formula, symmetry, case, theory, remark, result
the reaction SiHOC(CH3)(CHC(CH3)(O))* → acac* + SiH* on Ir(211), -, acac: acetylacetonate, RPBE//rev-vdW-DF2, -, activation energy from the adsorbed reactant 0.51 eV
Si-terminated CoSi2(111) slab with one O atom substituted for Si in its uppermost atomic plane, -, O displaced from the lattice site after relaxation, RPBE on rescaled rev-vdW-DF2 geometries, the same calculation in rev-vdW-DF2 missed its lab check on pure metals; the thin clean slab is slightly more stable with its upper planes slid, formation energy of substitutional O on the Si site relative to H2O(g) − H2(g) and Si(s) 1.64 eV
alpha-quartz SiO2, -, "B–N defect pair (B_Si–N_O), charge -1, spin 1/2, about C1 symmetry, nucleus: O with 1 B at 1.47 Å and 1 Si at 1.58 Å, 2.42 Å from the atom with the most spin", DFT-HSE06, -, ¹⁷O HFC principal value A_ii (lowest in magnitude) -16.7 MHz; principal component of A(¹⁷O) with the second-largest magnitude -16.9 MHz; ¹⁷O A-tensor eigenvalue of largest magnitude -34.9 MHz; core contribution to the ¹⁷O Fermi contact term 4.42 MHz
single W adatom atop a coherently strained Ta monolayer on W(110), -, -, transition-state theory on r2SCAN+rVV10, not checked against measurements; the added element's arrangement is assumed, "surface-diffusion hop rate per path, lowest-barrier direction, 25 °C 100 s⁻¹; surface-diffusion hop rate per path, lowest-barrier direction, 100 °C 12000 s⁻¹; surface-diffusion hop rate per path, lowest-barrier direction, 250 °C 2.7e+06 s⁻¹; surface-diffusion hop rate per path, lowest-barrier direction, 400 °C 5.3e+07 s⁻¹"
reaction Ni(iPr-amd)2* + H* → Ni(iPr-amd)* + HiPr-amd* on Ni/Si-terminated NiSi(111), -, "HiPr-amd: N,N'-diisopropylacetamidine, iPr-amd: N,N'-diisopropylacetamidinate", harmonic transition-state theory on rev-vdW-DF2, "this method missed its lab check on barriers; the path may rise further; the barrier may be far too high, as the path may not begin at the reactant's lowest pose; only an estimate, as no saddle converged", "base-10 logarithm of the per-site forward rate constant in s⁻¹ at 200 °C and unit coverages -7.9; base-10 logarithm of the per-site forward rate constant in s⁻¹ at 300 °C and unit coverages -4.4; base-10 logarithm of the per-site forward rate constant in s⁻¹ at 400 °C and unit coverages -2.0; log10 of the reverse rate coefficient in s⁻¹ per surface site at 300 °C, for unit coverages of the reacting species -23.3"
gaseous GaMe2(SiCl3)⁻, -, "doublet, anion of: dimethyl(trichlorosilyl)gallium", ωB97X-D3(BJ), -, energy of zero-point vibrations 2.081 eV
CsCl-type NiAl(110) / about 5 Å of melt-quenched TaN / CsCl-type NiAl(110) junction, -, "lowest total energy among 3 small samples, stack order bottom → top, close-packed rows aligned parallel", DFT-r2SCAN, this method missed its lab check; a learned potential made the glass; the film has reacted with the leads, rigid work of separation at the weakest rigid cut 2.78 J/m2; relaxed separation work at the cut weakest under rigid separation 1.99 J/m2; rigid work of separation (between the lower NiAl and the TaN) 2.78 J/m²; rigid work of separation (between the TaN and the upper NiAl) 3.23 J/m²
CF3C(O)CC(O)O(ads) → CF2C(O)CC(O)O(ads) + F(ads) on the Cu(111) surface, -, -, RPBE//rev-vdW-DF2, -, activation energy from the adsorbed reactant 1.04 eV
clean Co(0001) surface, -, "surface Co atom (bonded to 9 Co, and to C of the adsorbate; level with the adsorbate-free surface's top heavy atom; one of 2 alike) beside reacted EtI (split into C2H5 (on Co) and I (on Co)), areal coverage of 1.19 per square nanometer", RPBE ΔSCF on r2SCAN+rVV10 geometries, "its lab check passed, but had no case like this; its calibration, in a metal, may not carry over; other products may be lower; about the mean of a spin-split line", Co 2p3/2 XPS peak position on a Fermi-referenced binding-energy scale calibrated with one measured line 778.18 eV
pristine (001) facet of monoclinic-phase WO3, -, "ordered monolayer of the phosphonic acid C2H7O3P (R-PO(OH)2 → RPO3H* + H*, R = ethyl, H* on a surface anion), coverage 3.69 molecules nm⁻², 2 per surface cell", r2SCAN+rVV10 on rev-vdW-DF2 geometries, "not checked against measurements; protons moved, so the layer isn't quite the equation's product", "average reaction energy per adsorbate (uncoated surface and gas as reference, negative = favourable) -2.25 eV"
gas-phase reaction [SnEt2]2 → 2 SnEt2, -, -, ωB97M(2)//PBE0-D3(BJ), -, ΔH_diss at 298 K 130.1 kJ/mol
HfO2:Ce (6.25 cat%) in the monoclinic P21/c phase, -, "polar-phase (111) in-plane lattice, ε_∥ = 0%, this phase in its lowest-energy epitaxial orientation, single quasirandom Hf30Ce2O64 supercell", HSE06 on r2SCAN+rVV10 geometries, not checked against measurements; the monoclinic phase is strongly distorted, energy relative to the polar orthorhombic Pca2_1 film 11.1 meV per formula unit
rhombohedral perovskite LaAlO3, -, "Cl diffusing interstitially, path: the lowest for long-range travel, charge +1", DFT-r2SCAN, "rough, as the host's stress is far from linear; a rival form or path lies close; depends on the cell's size; it may have changed its form; not checked against measurements", "diffusion barrier for the most favourable orientation under uniaxial [100] loading, strain +1% 1.900 eV"
C, Fd-3m, "W interstitial, neutral defects, 1 × 10²⁰ cm⁻³, 300 K, RTA", r2SCAN + T-matrix and Boltzmann transport, this method missed its lab check, phonon frequency at 50% cumulative lattice thermal conductivity 13 THz; phonon MFP at 50% thermal conductivity accumulation 110 nm
"indium zinc oxide (amorphous, 1 In per 1 Zn)", -, "O atom (bonded to 2 In and 2 Zn; 2.73 Å from the defect) at interstitial H (charge -1; as H on metal; nearest metals Zn at 1.7 Å, In at 1.8 Å, Zn at 2.7 Å, Zn at 2.8 Å and Zn at 2.8 Å)", HSE06 on r2SCAN geometries, such values missed their lab check; a learned potential made the glass; usually not the lowest form at this charge, NQCC C_Q for ¹⁷O 2.89 MHz
"interstitial potassium impurity in amorphous hydrogenated silicon-rich nitride (SiN:H, 13% H)", -, Fermi energy at midgap, PBEsol on r2SCAN geometries, not checked against measurements; the glass is a bond-switching model, stable charge state q 1 e